formula, symmetry, system, theory, remark, result
AlInSc3N5, R3m, "neutral Al antisite on the Sc site (site 3 of 3), 30-site supercell", DFT (PBE), -, average nearest-neighbor outward relaxation at the defect site -0.087 angstrom; maximum atomic displacement in the host lattice 0.120 angstrom
thortveitite-type Sc2Si2O7, -, -, HSEsol, -, theoretical energy band gap 6.40 eV
ThBaBr6, Pmma, "neutral Ba self-interstitial, 32-site supercell", rVV10, doubtful, net magnetic moment of the simulation cell (spin only) 2 Bohr magnetons
BaClBr, P4/nmm, -, DFT (PBE), -, theoretical E_g^dir 4.407 eV
Cu3In2AlO6, C2/m, "(100) surface, 21.4 Å film", DFT (LDA), -, electron affinity χ 6.02 eV
Ga3InTeSe3, P3m1, "Br incorporated on the Se sublattice (site 3 of 3), substituted fraction x = 1/12", DFT (LDA), doubtful, net magnetic moment of the simulation cell (spin only) 0.000 Bohr magnetons; largest on-site spin moment 0.000 Bohr magnetons
InSc2N3 (001) surface, Immm, 9.7 Å thick, DFT (LDA), doubtful: it includes the strain energy of another functional's geometry, E_surf 2.96 J/m²
GaAl3O6, Cm, "Pb incorporated on the Al sublattice (site 1 of 3), substituted fraction x = 1/9", optB86b-vdW, doubtful: it includes the strain energy of another functional's geometry, substitution energy 7.08 eV